Computed values

compound	system	method	remark	binding energy Eb of the copper 2p3/2 level with respect to the Fermi energy after calibration to one experimental line [eV]	copper 2p3/2 core-electron binding energy shift (ΔCEBE) from the same level in the substrate [eV]	Cu 2p3/2 CLS in the initial-state approximation, relative to the substrate peak [eV]	final-state relaxation term in BE(Cu 2p3/2) − BE(substrate Cu 2p3/2) [eV]
adsorbate-free Cu(111)	surface Cu atom (bonded to H and 9 Cu, and to Si of the adsorbate; 0.1 Å above the adsorbate-free surface's top heavy atom) beside reacted SiHCl3 (split into Cl2HSi (on Cu) and Cl (on Cu)), at a coverage of 1.14/nm²	r²SCAN ΔSCF on r²SCAN+rVV10 geometries	its lab check passed, but had no case like this; other products may be lower	933.10	0.30	0.41	-0.11